First-principles data

We ran HSE06 on Pb3O2(SeO4) (P21/m) and found that its calculated minimum direct band gap is 3.57 eV. We ran HSE06 on Mg2VN3 (Cc) and found that its calculated minimum direct band gap is 2.81 eV. We ran HSE06 on As2Se3 (R-3m) and found that its calculated minimum direct band gap is 0.81 eV. As measured, As2Se3 (phase not stated) has a smallest direct gap of 2.0 eV (single crystal, 300 K, optical absorption). We ran HSE06 on Cs2MgSnH6 (Fm-3m) and found that its calculated minimum direct band gap is 1.80 eV, its bandgap calculated with spin–orbit coupling (SOC) is 0.56 eV, its ρ is 3.97 g/cm3 and its formation energy with respect to competing phases is 209 meV atom⁻¹.